First-principles data

Cu₂O(100) slab with 5.6 bridge-bonded OH per nm² (native Cu oxide model), reaction O-H* + MoCl5 → O-MoCl4* + HCl at a full inhibitor layer of (dimethylamino)trimethylsilane (bound by SiMe3(NMe2) + H* → SiC3H9* + C2H7N; 2.8 per nm²), 1.43 nm² surface unit cell, gas-phase pressure of 10 Pa / transition-state theory on r2SCAN+rVV10 (remark: not checked against measurements; an unconfirmed saddle; its electronic state is in doubt; the adsorbed precursor is ionized, so this holds only at about one per cell; with estimated vibrations) / Arrhenius activation energy of the reaction from the adsorbed state (400 °C): 1.92 eV / log10 of the prefactor of the reaction from the adsorbed state in s⁻¹ (400 °C): 12.7 / log10 of the rate constant of the reaction from the adsorbed state in s⁻¹ (400 °C): -1.7
amorphous SiO₂ with Si-bound CH₃ groups at an areal density of 4.1 nm⁻², reaction MoCl5 → MoCl4(CH3)* + Cl* (in which the surface's Si-C bond parts, with what it took from the surface in brackets), 1.45 nm² surface unit cell, gas-phase pressure of 10 Pa / transition-state theory on optB88-vdW//r2SCAN+rVV10 (remark: r2SCAN+rVV10 missed its lab check on sticking probabilities; may include the release of crowding strain; one patch of a glass that a learned potential made; the slab may have a lower form) / Arrhenius activation energy of the reaction from the adsorbed state (250 °C): 2.18 eV / log10 of the rate constant of the reaction from the adsorbed state in s⁻¹ (250 °C): -9.6 / log10 of the reverse rate constant in s⁻¹ (250 °C): -8.0 / log10 of the reaction probability per collision (250 °C): -20.6
bare (111) face of copper, reaction [C5H7O2]* + Zr(NMe2)4 → NMe2* + [C5H7O2]Zr(NMe2)3* (Zr(NMe2)4 = tetrakis(dimethylamido)zirconium) at a full inhibitor layer of acetylacetone (enol) (bound by Hacac → C5H7O2* + ½ H2; 2.7 per nm²), 1.48 nm² surface unit cell, gas-phase pressure of 10 Pa / transition-state theory on r2SCAN+rVV10 (remark: not checked against measurements; from a constrained structure, not a true saddle; with estimated vibrations) / Arrhenius activation energy of the reaction from the adsorbed state (250 °C): 0.30 eV / log10 of the prefactor of the reaction from the adsorbed state in s⁻¹ (250 °C): 9.2 / log10 of the rate constant of the reaction from the adsorbed state in s⁻¹ (250 °C): 6.3 / log10 of the forward rate per site in s⁻¹, ignoring the reverse reaction (250 °C): -2.8
amorphous Al2O3 with 7.2 OH per nm², reaction [C6H6N]* + MoOF4 → F* + [C6H6N]MoOF3 at a full inhibitor layer of aniline (bound by aniline + OH* → C6H6N* + H2O; 4.5 per nm²), less one molecule per cell,, 1.11 nm² cell, gas at 10 Pa / transition-state theory on rev-vdW-DF2//r2SCAN+rVV10 (remark: not checked against measurements; from a constrained structure, not a true saddle; one patch of a glass that a learned potential made; the slab has a lower form; with estimated vibrations) / Arrhenius activation energy of the reaction from the adsorbed state (400 °C): 0.92 eV / log10 of the rate constant of the reaction from the adsorbed state in s⁻¹ (400 °C): 6.4 / log10 of the reaction probability per collision (400 °C): -5.6
bare Ru(0001), reaction PhNMe2 → C8H10N* + H* (by C-H scission; PhNMe2 = N,N-dimethylaniline), 1.01 nm² cell, gas at 10 Pa / transition-state theory on optB88-vdW//r2SCAN+rVV10 (remark: r2SCAN+rVV10 missed its lab check on sticking probabilities) / Arrhenius activation energy of the reaction from the adsorbed state (250 °C): 0.70 eV / log10 of the rate constant of the reaction from the adsorbed state in s⁻¹ (250 °C): 6.2 / log10 of the reverse rate constant in s⁻¹ (250 °C): 4.3 / log10 of the reaction probability per collision (250 °C): 0.0
non-crystalline HfO₂ with 6.7 surface OH groups per square nanometer, reaction OH* + triazole → C2H2N3* + H2O (triazole = 1,2,4-triazole), 1.19 nm² surface unit cell, gas-phase pressure of 10 Pa / transition-state theory on HSE06-D3(BJ)//r2SCAN+rVV10 (remark: r2SCAN+rVV10 missed its lab check on sticking probabilities; a lower path may exist; one patch of a glass that a learned potential made) / Arrhenius activation energy of the reaction from the adsorbed state (250 °C): 0.61 eV / log10 of the rate constant of the reaction from the adsorbed state in s⁻¹ (250 °C): 6.9 / log10 of the reaction probability per collision (250 °C): 0.0
amorphous Si3N4 with 4.3 NH2 and 4.3 NH per nm², reaction N-H* + MoO2Cl2 → N-MoO2Cl* + HCl at a full inhibitor layer of acetic acid (bound by AcOH + NH2* → C2H3O2* + NH3; 4.3 per nm²), 1.16 nm² cell, gas at 10 Pa / transition-state theory on HSE06-D3(BJ)//r2SCAN+rVV10 (remark: not checked against measurements; its edge-sharing tetrahedra may be unusually reactive; one patch of a glass that a learned potential made; the slab has a lower form; with estimated vibrations) / Arrhenius activation energy of the reaction from the adsorbed state (400 °C): 1.51 eV / log10 of the rate constant of the reaction from the adsorbed state in s⁻¹ (400 °C): 1.9 / log10 of the reverse rate constant in s⁻¹ (400 °C): 7.2 / Arrhenius activation energy of desorption of the gaseous product (400 °C): 0.31 eV / log10 of the rate constant of desorption of the gaseous product in s⁻¹ (400 °C): 12.7 / log10 of the reaction probability per collision (400 °C): -6.9
bare Mo(110), reaction [CH3O3S]* + Mo(CO)6 → [CH3O3S]Mo(CO)5* + CO at a full inhibitor layer of methanesulfonic acid (bound by MeSO3H → CH3SO3* + ½ H2; 5.9 per nm²), less one molecule per cell,, 1.54 nm² cell, gas at 10 Pa / transition-state theory on rev-vdW-DF2//r2SCAN+rVV10 (remark: not checked against measurements; the reference layer relaxed to a lower form; with estimated vibrations) / Arrhenius activation energy of the reaction from the adsorbed state (250 °C): 1.05 eV / log10 of the rate constant of the reaction from the adsorbed state in s⁻¹ (250 °C): -1.2 / log10 of the reverse rate constant in s⁻¹ (250 °C): 8.6 / log10 of the reaction probability per collision (250 °C): -15.0
bare (110) face of tungsten, reaction HfCl4 → HfCl3* + Cl* at a full inhibitor layer of acetylacetone (enol) (bound by Hacac → C5H7O2* + ½ H2; 2.7 per nm²), less one molecule per cell,, 1.48 nm² surface unit cell, gas-phase pressure of 10 Pa / transition-state theory on r2SCAN+rVV10 (remark: not checked against measurements; with estimated vibrations) / Arrhenius activation energy of the reaction from the adsorbed state (250 °C): 0.16 eV / log10 of the prefactor of the reaction from the adsorbed state in s⁻¹ (250 °C): 13.1 / log10 of the rate constant of the reaction from the adsorbed state in s⁻¹ (250 °C): 11.6 / log10 of the reverse rate constant in s⁻¹ (250 °C): 11.9 / log10 of the forward rate per site in s⁻¹, ignoring the reverse reaction (250 °C): 4.1
clean TiN (100) facet, reaction Ru(dmbd)(CO)3 → Ru(dmbd)(CO)2* + CO* (Ru(dmbd)(CO)3 = tricarbonyl(2,3-dimethylbutadiene)ruthenium) at a full inhibitor layer of ethanol (bound by EtOH → C2H5O* + ½ H2; 6.7 per nm²), 1.78 nm² surface unit cell, gas-phase pressure of 10 Pa / transition-state theory on r2SCAN+rVV10 (remark: not checked against measurements; an unconfirmed saddle; with estimated vibrations) / Arrhenius activation energy of the reaction from the adsorbed state (250 °C): 1.94 eV / log10 of the prefactor of the reaction from the adsorbed state in s⁻¹ (250 °C): 11.8 / log10 of the rate constant of the reaction from the adsorbed state in s⁻¹ (250 °C): -6.9 / log10 of the reverse rate constant in s⁻¹ (250 °C): 6.8 / log10 of the forward rate per site in s⁻¹, ignoring the reverse reaction (250 °C): -18.0
bare (0001) face of cobalt, reaction HfCl4 → HfCl3* + Cl*, 0.84 nm² surface unit cell, gas-phase pressure of 10 Pa / transition-state theory on rev-vdW-DF2//r2SCAN+rVV10 (remark: this method missed its lab check on sticking probabilities) / Arrhenius activation energy of the reaction from the adsorbed state (250 °C): 0.12 eV / log10 of the rate constant of the reaction from the adsorbed state in s⁻¹ (250 °C): 11.2 / log10 of the reverse rate constant in s⁻¹ (250 °C): 10.9 / log10 of the forward rate per site in s⁻¹, ignoring the reverse reaction (250 °C): 4.1